Computed values

Mn₃Ir, thin film exposing the (0001) face, thickness: approx. 8 Å
functional: DFT (PBE)
WF: 5.0 eV